Calculated properties

compound, symmetry, theory, mixing energy relative to CdSe and ZnSe in the P42/mnm structure [meV atom⁻¹]
ordered Zn₀.₅Cd₀.₅Se, #65, LAK, 12.05